{"compound": "low quartz (silica)", "system": "iridium interstitial (Ir(i)), charge-state-specific ground-state geometry", "method": "DD-r2SCAN", "remark": "not checked against measurements", "relaxation volume of the defect with charge +2, electron chemical potential at the VBM [Å^3]": 11.4, "relaxation volume of the defect with charge +2, electron chemical potential at the CBM [Å^3]": 52.7}